First-principles data

r²SCAN predicts that an O atom (bonded to 1 In, 1 Ga and 1 Zn; 3.54 Å from the defect) at interstitial H (charge -1; as a hydroxyl; nearest metals Ga at 2.3 Å, In at 2.6 Å, Zn at 3.0 Å, Ga at 3.1 Å and In at 3.1 Å) in amorphous InGaZnO4 with a low mass density of 4.75 g cm⁻³ (remark: not checked against measurements; a learned potential made the glass; metals trap two of the electrons, and in HSE06 such forms are almost never as stable as charge +1; without the cell's charged background, about 0.2 eV higher per unit of positive charge; with the core hole its sign may differ) has an initial-state O 1s core-level binding energy shift relative to the O average in the defect-free film of -0.32 eV and an initial-state ΔBE(O 1s) vs. the same atom without the defect of -0.68 eV.
r²SCAN predicts that an O atom (bonded to 2 Ga and 1 Zn; to 2 Ga and 2 Zn without the defect; 3.73 Å from the defect) at interstitial H (charge -1; as a hydroxyl; nearest metals Zn at 2.2 Å, Ga at 2.3 Å, Zn at 2.5 Å, Zn at 2.6 Å and Zn at 2.7 Å) in non-crystalline Ga-Zn oxide of metal composition Ga:Zn = 1:5 (remark: not checked against measurements; a learned potential made the glass; metals trap two of the electrons, and in HSE06 such forms are almost never as stable as charge +1; includes a lasting rearrangement of the glass; without the cell's charged background, about 0.2 eV higher per unit of positive charge; with the core hole its sign may differ) has an initial-state O 1s core-level binding energy shift relative to the O average in the defect-free film of -0.29 eV and an initial-state ΔBE(O 1s) vs. the same atom without the defect of -1.43 eV.
r²SCAN gives an O atom (bonded to 3 In and 1 Zn; 2.79 Å from the defect) at interstitial H (charge -1; as H on metal; nearest metals Zn at 1.6 Å, Ga at 1.8 Å, In at 3.0 Å, In at 3.2 Å and Zn at 3.3 Å) in non-crystalline In–Ga–Zn oxide with [In]:[Ga]:[Zn] = 2:1:1 (remark: not checked against measurements; a learned potential made the glass; usually not the lowest form at this charge; without the cell's charged background, about 0.2 eV higher per unit of positive charge; with the core hole its sign may differ) an initial-state O 1s core-level binding energy shift relative to the O average in the defect-free film of 0.91 eV and an initial-state ΔBE(O 1s) vs. the same atom without the defect of -0.31 eV.